{"formula": "Si", "case": "indium–vacancy pair (V_{Si}–In_{Si}), total magnetization (μB): 2 for q = -1, 1 for q = -2", "xc": "HSE06 + one-dimensional multiphonon theory", "remark": "it has rearranged away from the named sites; the spin is unsure; such values missed their lab check badly, and real capture can be far faster", "electron capture cross section by direct multiphonon emission at 300 K for the defect in charge state -1 [cm²]": 1.5e-17, "electron capture cross section by direct multiphonon emission at 150 K for the defect in charge state -1 [cm²]": 7.4e-18, "electron capture cross section by direct multiphonon emission at 450 K for the defect in charge state -1 [cm²]": 1.8e-17, "electron capture coefficient Cn at 300 K by direct multiphonon capture, initial charge state -1 [cm³/s]": 3.1e-10, "Ea of the electron capture cross section around 300 K, defect initially in charge state -1 [eV]": 0.02}
{"formula": "amorphous InGaZnO4 of low density (5.53 g/cm³)", "case": "Ga atom (neighbours O at 1.79, 1.82, 1.85 and 1.94 Å; nearest metal Ga at 3.01 Å; 2.51 Å from the defect) at interstitial H (charge +1; as a hydroxyl; nearest metals Zn at 2.5 Å, Ga at 2.5 Å, Zn at 2.5 Å, Ga at 2.7 Å and Zn at 3.0 Å)", "xc": "r²SCAN", "remark": "not checked against measurements; a learned potential made the glass; without the cell's charged background, about 0.2 eV higher per unit of positive charge; with the core hole its sign may differ", "Ga 1s XPS binding energy shift (initial-state approximation) referenced to the mean of all Ga sites in the defect-free film [eV]": 0.41, "Ga 1s binding energy shift in the initial-state approximation, relative to the same atom without the defect [eV]": 0.66}
{"formula": "the reaction Sc(CH3)Br2* → ScBr2* + CH3* on Al/Sc-terminated Al3Sc(111)", "xc": "r2SCAN+rVV10//rev-vdW-DF2", "remark": "the same calculation in rev-vdW-DF2 missed its lab check", "activation energy from the adsorbed reactant [eV]": 0.62}
{"formula": "bixbyite In2O3", "case": "copper dopant on an indium site, charge +1, spin 3/2, on the In site with 6 O at a mean 2.18 Å, about C1 symmetry, nucleus: In with 6 O at 2.11 to 2.26 Å, 3.97 Å from the atom with the most spin", "xc": "HSE", "remark": "the ground state is unsure; the isotropic part lacks core polarization", "isotropic hyperfine coupling constant a_iso for ¹¹⁵In [MHz]": -52.4, "anisotropic ¹¹⁵In hyperfine interaction constant b (A∥ = a + 2b) [MHz]": -1.12}
{"formula": "gas-phase dissociative ionization e⁻ + AsH2(OEt) → AsH(OEt) + H⁺ + 2 e⁻", "xc": "CCSD(T)//ωB97X-D3(BJ)", "remark": "not checked against measurements", "thermochemical onset at 0 K [eV]": 16.60}
{"formula": "Σ11 (113) symmetric tilt grain boundary about the [1-10] axis in fluorite CoSi2, with B substituting for Si", "case": "areal solute density 1.07 atoms/nm²", "xc": "r²SCAN", "remark": "not checked against measurements", "E_seg at the most stable site vs. the same site type in bulk CoSi2 (negative if bound) [eV]": -1.25}
{"formula": "amorphous Hf2Si2O5N2", "case": "reaction Si-O + HF → Si-F + H-O of one molecule with one Si-O bond, at one 1.68 Å bond picked as typical, with the attacked Si bonded to 2 O and 2 N, and the leaving O to 1 Si and 2 Hf at angles of 92° and 127° to the bond", "xc": "r2SCAN on r2SCAN+rVV10 geometries", "remark": "barely checked against measurements; a learned potential made the glass; other bonds change too; probably about 0.2 eV too low, to judge by coupled cluster on molecules; the search is unsure in glasses with a metal; the highest of 2 saddles; the attacked bond doesn't fully break; a higher saddle may lie on the way", "E(TS) − E(free molecule) − E(empty glass) [eV]": 0.95, "Ea (from the molecule's lowest state next to the bond) [eV]": 1.19}
{"formula": "clean Cu(111)", "case": "Cl atom (bonded to Ta) of intact adsorbed TaCl5, coverage = 1.14/nm2", "xc": "r2SCAN on r2SCAN+rVV10 geometries", "Bader charge on Cl in the ground state [e]": -0.51}
{"formula": "monoclinic HfO2", "sg": "P21/c", "case": "interstitial Co, charge +1, spin 1, about Ci symmetry, nucleus: O with 1 Co at 2.00 Å and 3 Hf at 2.09 to 2.17 Å, 2.0 Å from the atom with the most spin, mean of 2 alike", "xc": "HSE", "p-projected spin magnetization within the atom's PAW sphere [electrons]": 0.023}
{"formula": "amorphous In-Ga-Zn oxide (In:Ga:Zn = 2:1:3)", "case": "O atom (bonded to 3 In and 1 Zn; 3.72 Å from the defect) at interstitial H (charge +1; as a hydroxyl; nearest metals Ga at 2.4 Å, In at 2.6 Å, In at 2.7 Å, In at 2.8 Å and In at 3.1 Å)", "xc": "r²SCAN", "remark": "such values missed their lab check; a learned potential made the glass", "¹⁷O quadrupole coupling C_Q (eQV_zz/h) [MHz]": 2.08, "electric-field-gradient (EFG) asymmetry η": 0.33}
{"formula": "amorphous Ga2O3", "case": "Ga atom (neighbours O at 1.87, 1.88, 1.91 and 2.05 Å; nearest metal Ga at 2.75 Å; 1.94 Å from the defect) at an O vacancy holding one H (charge 0; as H on metal; the missing O was bonded to 3 Ga; nearest metals Ga at 1.8 Å, Ga at 1.9 Å, Ga at 2.1 Å, Ga at 3.1 Å and Ga at 3.3 Å)", "xc": "LAK on r2SCAN geometries", "remark": "a learned potential made the glass; this form is never the stable one in HSE06", "s-orbital spin population in the atom's PAW sphere [electrons]": 0.043, "p-projected spin density integrated over the atomic PAW sphere [electrons]": 0.044, "on-site d spin population (PAW sphere) [electrons]": 0.009}
{"formula": "Ir", "sg": "Fm-3m, #225", "case": "sheared along [11-2] on (111), cell otherwise free to relax", "xc": "r²SCAN", "remark": "past the first instability in r2SCAN", "energy increase ΔE relative to the unsheared crystal at 12.2% shear strain [meV atom⁻¹]": 122.0, "energy increase ΔE relative to the unsheared crystal at 14% shear strain [meV atom⁻¹]": 152.5, "energy increase ΔE relative to the unsheared crystal at 15% shear strain [meV atom⁻¹]": 170.7, "energy increase ΔE relative to the unsheared crystal at 17.5% shear strain [meV atom⁻¹]": 213.8}
{"formula": "gaseous CH2FCF3", "case": "name: 1,1,1,2-tetrafluoroethane", "xc": "ωB97M-V//ωB97X-D3(BJ)", "ΔE for cation relaxation from the neutral equilibrium structure [eV]": -1.33}
{"formula": "transition state (TS) of CH3CH2OH(g) + Si(NH2)4(g) → NH3(g) + Si(NH2)3(OCH2CH3)(g)", "case": "singlet path; second reactant: a molecular model of an amino group; surface modeled: silicon nitride", "xc": "ωB97X-D3(BJ)", "incipient Si–O bond distance [Å]": 2.13, "Mayer bond order (MBO) of the Si–O bond being formed": 0.48}
{"formula": "a-Al2O3 slab with 7.2 surface OH per nm²", "case": "reaction MoF6 → MoF5* + F* at a full inhibitor layer of butylphosphonic acid (bound by BuPO3H2 + OH* → PC4H10O3* + H2O; 5.4 per nm²), less one molecule per cell,, lateral cell area: 1.11 nm²", "xc": "r2SCAN+rVV10", "remark": "an unconfirmed saddle; one patch of a glass that a learned potential made; the reference layer relaxed to a lower form; the slab has a lower form", "Bader charge of the reacting Al atom at the transition state [e]": 2.59, "Bader charge of the reacting O atom at the transition state [e]": -1.40, "Bader charge of the reacting Mo atom at the transition state [e]": 3.17, "Bader charge of the reacting F atom at the transition state [e]": -0.66}
{"formula": "OsTiSi", "sg": "Ima2, #46", "case": "crystal structure from r2SCAN, cell edges c, a, b in order of increasing length", "xc": "r2SCAN + Boltzmann transport with a constant mean free path", "remark": "not checked against measurements", "transverse orbital magnetoresistance Δρ/ρ at Bλ = 100 T nm (averaged over three axes) [%]": 1.9, "transverse orbital magnetoresistance Δρ/ρ at Bλ = 1000 T nm (averaged over three axes) [%]": 51, "three-axis-averaged longitudinal orbital magnetoresistance at Bλ = 100 T·nm [%]": 0.62, "three-axis-averaged longitudinal orbital magnetoresistance at Bλ = 1000 T·nm [%]": 13}